Calculated properties

Task: estimate the r2SCAN+rVV10 shifted to the HSE06 gap result for K₂AuBr₇ (space group I4/mmm).
Answer: refractive index at long wavelengths 2.49, electronic permittivity 6.19, refractive index at 589 nm 3.52, birefringence at long wavelengths 0.287, birefringence at 589 nm 0.015 and onset of direct absorption at 1 per μm 1.92 eV

Q: What does r2SCAN+U give for K₂FeCl₅·H₂O (space group Pnma)?
A: The field gradient Vzz (O) is -15.2 ×10²¹ V/m², the field gradient's asymmetry (O) is 0.56, the quadrupole coupling size (O) is 9.38 MHz, the highest NQR line (O) is 2.67 MHz, the field gradient Vzz (H) is 3.61 ×10²¹ V/m² and the field gradient's asymmetry (H) is 0.14.

Task: estimate the r2SCAN meta-GGA result for TiPd₂Cu (space group Pmmn).
Answer: formation energy -0.52 eV/atom

Task: estimate the r2SCAN meta-GGA result for Sc₈C₄O (space group R3̄m).
Answer: calculated band gap 0.00 eV